{"formula": "the gas-phase reaction ZrCl3(NHMe) → ZrHCl3 + HN=CH2", "xc": "r2SCAN-D4//PBE0-D3(BJ)", "remark": "not checked against measurements; the saddle lies below the separated products", "activation enthalpy at 298 K (one step) [kJ/mol]": 186.0}
{"formula": "amorphous Ga2O3", "case": "O atom (bonded to 3 Ga; 2.50 Å from the defect) at an O vacancy holding one H (charge +1; as H on metal; the missing O was bonded to 3 Ga; nearest metals Ga at 1.7 Å, Ga at 1.8 Å, Ga at 2.4 Å, Ga at 3.0 Å and Ga at 3.1 Å)", "xc": "r²SCAN", "remark": "not checked against measurements; a learned potential made the glass; includes a lasting rearrangement of the glass; without the cell's charged background, about 0.2 eV higher per unit of positive charge; with the core hole its sign may differ", "initial-state O 1s binding-energy shift (relative to its element's mean in the defect-free film) [eV]": -0.28, "initial-state O 1s binding-energy shift (relative to the same atom without the defect) [eV]": 0.32}
{"formula": "Hf0.5Zr0.5O2:Ga (Pca2₁, 6.25% cation-site substitution, 1.56% of O sites vacant for charge balance)", "case": "(001) layer strained biaxially by +2%, random alloy modelled by a single Hf15Zr15Ga2O63 SQS, no domain walls, long axis as 1 and polarization direction as 3, fluorite taken as the nonpolar reference", "xc": "PBEsol", "remark": "not checked against measurements", "piezoelectric constant d33,f of a clamped film (along its normal) [pm/V]": -5.26}
{"formula": "the gas-phase dissociation HfCp(OMe)2⁺ → HfCp(OMe)⁺ + OCH3", "xc": "ωB97M-V//ωB97X-D3(BJ)", "remark": "not checked against measurements", "dissociation energy at 0 K [eV]": 5.28}
{"formula": "regular Ga–O bond near the interface between amorphous InGaZn4O7 and amorphous Al2O3 on top of it", "case": "0.3 Å into the amorphous InGaZn4O7 from interface 1, total charge 0, reaction: Ga-O + H2 → Ga-H + H-O", "xc": "r2SCAN + harmonic transition-state theory", "remark": "one path at one site in one model; an end point may not be fully relaxed; the products have a lower arrangement; only H's modes are counted; no tunnelling; not checked against measurements", "kinetic isotope effect on the reverse rate, hydrogen over deuterium (at 125 °C)": 3.5, "kinetic isotope effect on the reverse rate, hydrogen over deuterium (at 400 °C)": 2.4}
{"formula": "corundum (Al2O3)", "case": "Ga(Al), charge +1, spin 1/2, about C1 symmetry, nucleus: Ga with 5 O at 1.83 to 2.04 Å, part of the defect, 2.4 Å from the atom with the most spin", "xc": "PBEsol on HSE06 geometries", "quadrupole coupling eQVzz/h of ⁶⁹Ga [MHz]": 22.0, "net spin on the atom (in its Voronoi cell) [electrons]": 0.003}
{"formula": "low-cristobalite SiO2 (101) facet terminated by single silanols at 4.9/nm²", "case": "Sn atom (in C9H27N3Sn; bonded to 3 N and C, and to O of the surface) of reacted Sn(iPr)(NMe2)3 (turned into C9H27N3Sn (with H2 from the slab, on O)), surface coverage 0.61 nm⁻²", "xc": "HSE06 ΔSCF on r2SCAN+rVV10 geometries", "remark": "its lab check passed, but had no case like this; its calibration, in a metal, may not carry over; other products may be lower", "core-level Sn 3d5/2 binding energy (from the vacuum level of the adsorbate-free surface, calibrated to one measured line) [eV]": 492.77}
{"formula": "CH2CHI/Rh(111) adsorption system", "xc": "RPBE//rev-vdW-DF2", "remark": "the same calculation in rev-vdW-DF2 missed its lab check on binding energies; some starts fell apart, so it may be short-lived", "harmonic free energy of adsorption at 10 Pa (200 °C) [eV]": 0.51, "harmonic free energy of adsorption at 10 Pa (300 °C) [eV]": 0.77, "harmonic free energy of adsorption at 10 Pa (400 °C) [eV]": 1.04}
{"formula": "a-HfO2 (6.7 OH/nm²)", "case": "trimethylaluminium adsorbed, supercell area of 1.19 nm²", "xc": "rev-vdW-DF2//r2SCAN+rVV10", "remark": "not checked against measurements; one patch of a glass that a learned potential made", "molecular adsorption energy (negative if bound) [eV]": -1.37}
{"formula": "orthorhombic YNiAl3", "sg": "Pnma", "case": "at the r2SCAN equilibrium geometry, lattice constants ordered b < a < c", "xc": "LAK", "product ρλ of resistivity and mean free path (constant mean free path, along a) [×10⁻¹⁶ Ω m²]": 31.6, "product ρλ of resistivity and mean free path (constant mean free path, along b) [×10⁻¹⁶ Ω m²]": 9.98, "product ρλ of resistivity and mean free path (constant mean free path, along c) [×10⁻¹⁶ Ω m²]": 43.2, "product ρλ of resistivity and mean free path (constant mean free path, from the conductivity's mean over directions) [×10⁻¹⁶ Ω m²]": 19.4}
{"formula": "polar orthorhombic (Pca21) Hf0.5Zr0.5O2 with Ca on 3.12% of the cation sites and compensating vacancies on 1.56% of the O sites", "case": "(111) film at +1% biaxial strain, one quasi-random Zr16Hf15CaO63 cell, uniform polarization reversal with oxygen crossing the cation planes, through Pbcm", "xc": "r2SCAN+rVV10", "remark": "not checked against measurements", "switching barrier [meV per formula unit]": 154.8, "energy of the reversed state relative to the start, with the dopants left in place [meV per formula unit]": 0.2, "spontaneous polarization (half the charge switched along c) [μC/cm²]": 67.4, "spontaneous polarization (normal to the film) [μC/cm²]": 38.8}
{"formula": "cubic Au", "sg": "Fm-3m", "case": "v(Au)", "xc": "LAK + defect scattering theory", "residual resistivity in the dilute limit [μΩ cm per at.%]": 1.93}